Simulation summary

According to r²SCAN+rVV10 on rev-vdW-DF2 geometries, an ordered monolayer of the phosphonic acid C10H6F17O3P (R-PO(OH)2 → RPO3H* + H*, R = 1H,1H,2H,2H-perfluorodecyl, H* on a surface anion) on bare α-Al2O3(0001) (3.41 molecules per nm², 2 per cell) (remark: not checked against measurements; protons moved, so the layer isn't quite the equation's product; includes a rearrangement of the surface) has an energy change per molecule on reaction of the gas with the uncoated surface (negative if energy is released) of -4.57 eV.
According to CCSD(T)//ωB97X-D3(BJ), cleavage of the GeHBr2–Br bond in gas-phase GeHBr3 (remark: not checked against measurements) has a dissociation energy at 0 K of 3.29 eV.
According to HSE06-D3(BJ)//r²SCAN+rVV10, the reaction La* + 3 F* + SiH4(g) → La vacancy + LaHF2(g) + SiH3F(g) at a top La atom (originally bonded to 9 F) on LaF3(0001) slab (cell area 1.33 nm²) (remark: r2SCAN+rVV10 missed its lab check on which materials etch) has a ΔE_rxn per atom removed (overall reaction) of 7.20 eV.
According to HSE, the (Zr(Si) + V(Si)) complex in alpha-quartz SiO2 (P3221, #154) (charge -1, spin 1/2, about C1 symmetry, nucleus: Si with 4 O at 1.61 to 1.62 Å, 4.15 Å from the atom with the most spin) (remark: the isotropic part lacks core polarization) has an isotropic hyperfine interaction with the ²⁹Si nucleus of -0.65 MHz and a ²⁹Si anisotropic hyperfine parameter b (with A∥ = a + 2b) of -0.26 MHz.
According to HSEsol, the (Ga(Zn) + V(In)) complex in ZnGaInO4 (P2/m, #10) (ordered cation sublattice, most stable configuration taken separately for each charge state) (remark: the supercell may bias an open shell's anisotropy; not checked against measurements) has a lowest diagonal component of the elastic dipole tensor in its principal axes, for charge state -1 and a Fermi level at the valence band edge (positive if it swells the crystal) of -4.1 eV, a middle eigenvalue of the elastic dipole tensor, charge state -1, EF at the valence band maximum (positive for lattice expansion) of -0.4 eV and a largest eigenvalue of the defect force-dipole tensor at charge -1, with the Fermi level at the valence band edge (positive when the defect expands the lattice) of 1.7 eV.
At the rev-vdW-DF2 level, the reaction cyclo[C(CH2CH3)(O)CHCCHCH]* → cyclo[C(CH2CH3)(O)CCCHCH]* + H* on Rh(211) (remark: not checked against measurements) shows a ΔrE for separately adsorbed species of -0.20 eV.
At the HSE06 on r²SCAN+rVV10 geometries level, m-phase Hf0.5Zr0.5O2 with P21/c symmetry (lattice-matched to the polar phase's (111) plane under -1% biaxial strain, own minimum-energy orientation, cation disorder from a single Hf16Zr16O64 SQS) (remark: not checked against measurements; the monoclinic phase is strongly distorted) shows a calculated energy band gap of 5.97 eV.
At the r²SCAN-D4//ωB97X-D3(BJ) level, gaseous Fe(CO)3(N2)⁺ (quartet, cation of: tricarbonyl(dinitrogen)iron) (remark: a ground state's spin is unsure) shows a relative electronic energy of the doublet state (quartet = 0) of -0.26 eV.
According to r²SCAN+rVV10, Mg-doped polar orthorhombic Hf0.5Zr0.5O2 (Pca2₁) with Mg on 3.12% of cation sites and charge-compensating vacancies on 1.56% of O sites ((111) layer under equibiaxial strain of 0%, one Zr16Hf15MgO63 special quasi-random cell, domain-wall-free switching through Pbcm with oxygen displaced across the cation layers) has a volume per cation site at the transition state of 32.99 Å^3 and a calculated energy band gap (at the transition state) of 3.94 eV.
At the a collision-limit estimate on PBE0-D3(BJ) level, the gas-phase reaction LaF3 → LaF2 + F (remark: not checked against measurements) shows a log10 k∞ (s⁻¹), upper bound, 200 °C of -53.3, a log10 k∞ (s⁻¹), upper bound, 300 °C of -41.1 and a log10 k∞ (s⁻¹), upper bound, 400 °C of -32.5.
At the HSE06 on r²SCAN+rVV10 geometries level, a Pbcn HfO2 (100) slab in vacuum (6 cation layers) (orientation given in the axes of a 4.9 × 5.7 × 5.2 Å cell, both faces clean) (remark: not checked against measurements; the k-mesh can miss a band edge) shows a two-surface average ionization energy (IE) of 8.45 eV, an electron affinity averaged over both surfaces of 2.91 eV and a calculated energy band gap (counting any surface states) of 5.54 eV.
According to rev-vdW-DF2, tmm adsorbed on Al-terminated θ-CuAl2(001) (tmm: trimethylenemethane) has a smallest bond length between C of the adsorbate and Al of the surface of 2.07 Å and a max. C-C bond length (adsorbate) of 1.45 Å.
According to HSE06 on r²SCAN+rVV10 geometries, Y in place of Zr at the 180° domain wall on (100) in polar orthorhombic (Pca21) ZrO2 (with the tetragonal pattern reversed and the polar layers in register, charge -1, defect at (0, 0, 0) of the non-polar parent's cell, one defect per 51 Å² of wall, wall moving with oxygen crossing the cation plane) (remark: not checked against measurements; uncorrected for its images' field, which can attract the wall) has an energy barrier for the DW to step through the point defect, easy direction of motion of 0.039 eV, an energy barrier for the domain wall to step through the defect in the harder direction of 0.186 eV, a largest overall uphill energy for the domain wall to get past the defect, easier of the two directions of 0.204 eV and a maximum cumulative energy rise as the domain wall passes the defect, harder direction of 0.216 eV.
According to optB88-vdW//rev-vdW-DF2, SiN(C(CH3)(NCH3))(CH3)* + Cl* formation from SiClN(C(CH3)(NCH3))(CH3)* on (111)-oriented, Ni/Si-terminated NiSi (remark: the same calculation in rev-vdW-DF2 missed its lab check; the surface itself rearranges) has a transition-state energy relative to the adsorbed reactant of 0.17 eV.
At the PBEsol + Landauer transport level, interstitial C at the asymmetric 40.5° grain boundary (5 -14 3)/(-5 -13 6) (Σ23) in bcc Mo (site ranked 3 of 82 from the most stable by a learned potential, 0.66 solute atoms per nm²) (remark: the same calculation in r2SCAN missed its lab check on pure metals' clean boundaries) shows a segregation-induced change in GB specific resistance of 0.034 fΩ m², a RA product of 0.926 fΩ m², an average electron reflection coefficient, incident from the (5 -14 3) grain of 54.0 %, an average electron reflection coefficient, incident from the (-5 -13 6) grain of 53.5 % and a specific Landauer conductance (per unit area) of 0.5807 ×10¹⁵ S/m².
At the HSE06-D3(BJ)//r²SCAN+rVV10 level, the reaction [C5H5N]H* + Hf(NMe2)4 → [C5H5N]Hf(NMe2)3* + HNMe2 (Hf(NMe2)4 = tetrakis(dimethylamido)hafnium) at a full inhibitor layer of pyridine (bound by pyridine + H* → C5H6N*; 1.4 per nm²) on amorphous TiO2 film surface with an areal OH density of 4.1/nm² (supercell area of 1.46 nm²) (remark: not checked against measurements; a lower path may exist; one patch of a glass that a learned potential made; the reference layer relaxed to a lower form; the top may be a constrained point on the way into the layer) shows an ETS − E(separated reactants) of -0.61 eV.
According to r²SCAN+rVV10 with PBEsol's Born charges and ε∞, anatase TiO2 with 1 Dy for Ti and 1 F for O in 8 formula units (lowest arrangement found, stress-free, space group Cm, the ideal anatase cell's axes a ≤ b, single domain at 0 K and fixed strain) (remark: this method missed its lab check; the anatase cell is probably only metastable; the cell is polar, so this may be a frozen ferroelectric's response) has a large-signal εr (E ∥ b, ±1 MV/cm) of 113, a change in polarization along b on applying 1 MV/cm of 9.92 μC cm⁻² and a stored energy density at 1 MV/cm along the b axis of 4.03 J/cm³.
At the PBE0-D3(BJ)//ωB97X-D3(BJ) level, cleavage of the Sb(OH)–O bond in gas-phase SbO(OH) (remark: not checked against measurements) shows a dissociation energy at 0 K of 4.61 eV.
According to GGA-PBEsol, cluster of 2 Au atoms on Pt(111) (most favorable adsorption geometry found, cluster unreacted with the surface) (remark: the same calculation in r2SCAN+rVV10 missed its lab check) has an average adatom–adatom binding energy per atom of the cluster, isolated-adatom reference (positive = attractive) of 0.11 eV, an energy required to detach a single atom from the cluster onto the bare surface as an isolated adatom of 0.21 eV, a formation energy per atom with respect to bulk metal of 0.40 eV and a cohesive energy per atom of the adsorbed cluster, including its bonding to the surface, vs. free atoms (positive = bound) of 3.33 eV.
At the harmonic transition-state theory on RPBE//rev-vdW-DF2 level, dissociation of adsorbed SiCl2I into SiClI* and Cl* on Si-terminated TaSi2(10-12) shows a log10(k1/s⁻¹), forward step, T = 200 °C of 10.8, a log10(k1/s⁻¹), forward step, T = 300 °C of 11.1, a log10(k1/s⁻¹), forward step, T = 400 °C of 11.3 and a log10 of the reverse rate constant in s⁻¹ at 300 °C, per site at unit coverages of 10.8.
At the r²SCAN+rVV10 level, a C atom (bonded to 3 H and Si; one of 2 alike) of intact adsorbed SiMe2(NMe2)2 on Ru(0001)-(2×2) with 0.25 ML of O in hcp sites (adsorbed at an areal density of 0.99/nm²) shows a bond length d(C-H) of 1.09 Å, a bond length d(C-Si) of 1.87 Å and a height above the topmost non-hydrogen atom of the adsorbate-free surface of 5.0 Å.
According to B2GP-PLYP-D3(BJ)//ωB97X-D3(BJ), cleavage of the MoO(OH)–O bond in gas-phase MoO2(OH) (remark: not checked against measurements) has a dissociation energy at 0 K of 6.52 eV.
According to r²SCAN+rVV10, one Li atom on freestanding single-layer h-BN with an isolated B monovacancy (remark: this method missed its lab check) has a −ΔE_ads at the most stable site, relative to the free atom of 5.16 eV, a saddle-point energy for permeation relative to the free atom of -3.53 eV, an E_f at the lowest-energy site (μ_Li = bulk Li) of -3.54 eV, a transition-state energy of through-layer migration, bulk lithium as reference of -1.91 eV, an energy change from an adatom on the pristine sheet to the most stable site of -5.01 eV and an energy at the through-sheet saddle point with respect to an adatom on the defect-free sheet of -3.38 eV.
At the r²SCAN-D4//ωB97X-D3(BJ) level, the gas-phase dissociative electron attachment e⁻ + SiBr(OMe)3 → Si(OMe)3 + Br⁻ (remark: not checked against measurements) shows a thermochemical threshold at 0 K of 0.99 eV.
At the RPBE level, AlRu (Pm-3m, #221) (tensile axis ∥ [221], all other σij = 0) (remark: the same calculation in r2SCAN missed its lab check; in r2SCAN an instability sets in before the peak) shows a theoretical tensile strength, taken at the first true-stress peak of 22.8 GPa.
At the scalar-relativistic MP2 level, an isolated pair of neutral Ar and Rh atoms (lowest electronic state found, head-on collision, by centre-of-mass energy) (remark: not checked against measurements) shows an internuclear separation at closest approach for E = 1 eV of 1.982 Å, an internuclear separation at closest approach for E = 3 eV of 1.788 Å, an internuclear separation at closest approach for E = 10 eV of 1.545 Å, an internuclear separation at closest approach for E = 30 eV of 1.295 Å, an internuclear separation at closest approach for E = 100 eV of 1.023 Å and an internuclear separation at closest approach for E = 300 eV of 0.801 Å.
At the transition-state theory on HSE06-D3(BJ)//r²SCAN+rVV10 level, the reaction O-H* + Hf(NMe2)4 → O-Hf(NMe2)3* + HNMe2 (Hf(NMe2)4 = tetrakis(dimethylamido)hafnium) at a full inhibitor layer of butanethiol (bound by BuSH + OH* → C4H9S* + H2O; 3.1 per nm²), less one molecule per cell, on amorphous Ta2O5 with 4.7 OH per nm² (1.27 nm² cell, gas at 10 Pa) (remark: not checked against measurements; an upper limit; one patch of a glass that a learned potential made; other bonds change too; the slab has a lower form; with estimated vibrations) shows an Arrhenius activation energy for desorption of the gaseous product at 250 °C of 1.46 eV and a log10 of the desorption rate constant of the gaseous product in s⁻¹ at 250 °C of 4.2.
At the GGA-PBEsol level, InPd5P (P4/mmm, #123) (at the r2SCAN equilibrium geometry) shows a ⟨vF⟩ of 6.83 ×10⁵ m/s.
At the HSE level, an N-Si2 dangling bond near the polar GaN/Si3N4 interfaces (2.4 Å into the amorphous Si3N4 from interface 2, the N face, (000-1), of GaN against Si3N4, total charge +1, reaction: N-H + H on an anion → bare N + H2) (remark: one path at one site in one model; the atom ends bonded to another, not bare; not checked against measurements) shows a product-state energy referenced to the neutral dangling bond alone, gaseous H2 and a hole at the valence band edge of GaN of -1.47 eV.
At the r²SCAN+rVV10 level, the etch step *Zr + *OH + HCl(g) → *Zr-Cl + H2O(g) (HCl turning OH into H2O) on hydroxylated monoclinic ZrO2(001), with 7.5 bridging OH per nm² (in-plane cell area of 1.07 nm²) shows a dipole moment change Δμz per cell (z pointing out of the surface, after minus before the step, any volatile product removed) of -0.31 e Å.
At the r²SCAN level, an interstitial O2 molecule in amorphous In-Ga oxide (In:Ga = 3:1) (at a site beside a void where it rests at charge 0 as a triplet O2 molecule, with O bonded to In at 2.64 Å, and O bonded to no metal, Fermi level at the conduction band minimum, against O2 gas) (remark: a learned potential made the glass; not checked against measurements, and a related check on crystals missed; without dispersion; one site in one model) shows a formation energy at charge 0 of 1.23 eV, a formation energy at charge -1 of 0.91 eV and a formation energy at charge -2 of 0.78 eV.
According to LAK on r²SCAN geometries, an O atom (neighbours Ga at 1.81 Å (which has 4 O), In at 2.13 Å (5 O), In at 2.13 Å (6 O); 2.44 Å from the defect) at interstitial H (charge 0; as H on metal; nearest metals Ga at 2.2 Å, In at 2.8 Å, Ga at 2.8 Å, Ga at 3.0 Å and Ga at 3.1 Å) in amorphous In-Ga oxide (In:Ga = 1:5) (remark: a learned potential made the glass; the structure isn't a minimum in HSE06; this form is never the stable one in HSE06) has an isotropic ¹⁷O hyperfine constant a_iso of -31.9 MHz, a principal value of A(¹⁷O) with the smallest magnitude of -16.9 MHz, an intermediate-magnitude principal value of the ¹⁷O hyperfine tensor of -17.2 MHz and a largest-magnitude principal component of the oxygen-17 hyperfine interaction of -61.5 MHz.